Calculated properties

HSE06 run on CsKPb2O3 in C2 finished: electron effective mass m* = 0.57 m_0
HSE06 run on Pb2MgSnSe4 in P2/m finished: theoretical E_g^dir = 0.234 eV
HSE06 run on Sr2PdPtAg2Ge4 in C222 finished: E_f = -0.5 eV atom⁻¹
r²SCAN run on Sr2LaTaO6 in R-3 finished: mean high-frequency relative permittivity = 4.090, directionally averaged long-wavelength refractive index = 2.022, optical birefringence (extraordinary minus ordinary) = -0.025